[GGA-PBE] ordered ScCoSn0.5Si0.5 (Fmm2): mean nearest-neighbour (NN) distance of silicon for a coordination number of 4 = 2.500 Å